Simulation summary

r²SCAN + SOC predicts that VCuAu (P4/nmm) has an orbital magnetic moment of vanadium with spins along c of -0.010 μB. r²SCAN + SOC gives FeCo4Ga (C2/m) a m_orb(Fe) for M ∥ [−0.04 0 1] of 0.053 μB and a μ_orb of Fe (spins ∥ b) of 0.048 μB. r²SCAN + SOC gives YCr2Si2C (P4/mmm) an orbital magnetic moment of chromium with spins along c of 0.008 μB and a μ_orb of Cr (spins ∥ a) of 0.001 μB. r²SCAN + SOC gives SrLaFeO4 (I4mm) an orbital magnetic moment of iron with spins along c of 0.017 μB and a Fe orbital magnetic moment (spin quantization axis along [110]) of 0.017 μB. r²SCAN + SOC gives In3CrF6 (P4/mnc) an orbital magnetic moment of chromium with spins along c of -0.025 μB and a μ_orb of Cr (spins ∥ a) of -0.025 μB. r²SCAN + SOC gives MnGe (P63/mmc) an orbital magnetic moment of manganese with spins along c of 0.010 μB and a μ_orb of Mn (spins ∥ a) of 0.016 μB. r²SCAN + SOC gives Mg2Ru2Ga (P4/mbm) an orbital magnetic moment of ruthenium with spins along c of 0.050 μB, an orbital magnetic moment of gallium with spins along c of -0.002 μB, a μ_orb of Ru (spins ∥ a) of 0.052 μB and a μ_orb of Ga (spins ∥ a) of 0.002 μB. r²SCAN + SOC predicts that MgCrO3 (P-1) has a m_orb(Cr) for M ∥ [1 −0.79 −0.75] of -0.038 μB and a m_orb(Cr) for M ∥ [0.21 −0.76 1] of -0.035 μB. r²SCAN + SOC gives MoPt9Sn2 (P4/mmm) an orbital magnetic moment of molybdenum with spins along c of 0.026 μB and a μ_orb of Mo (spins ∥ a) of 0.056 μB. r²SCAN + SOC predicts that RuPd12Pt3 (P4/mmm) has an orbital magnetic moment of ruthenium with spins along c of 0.093 μB and a μ_orb of Ru (spins ∥ a) of 0.087 μB. r²SCAN + SOC gives VPd2Pt (P21/m) a μ_orb of V (spins ∥ b) of 0.038 μB, a μ_orb of Pt (spins ∥ b) of -0.004 μB, a m_orb(V) for M ∥ [0.55 0 1] of 0.034 μB and a m_orb(Pt) for M ∥ [0.55 0 1] of 0.038 μB. r²SCAN + SOC gives BaFeIrAs2 (I-4m2) an orbital magnetic moment of iron with spins along c of -0.008 μB and a Fe orbital magnetic moment (spin quantization axis along [110]) of 0.096 μB.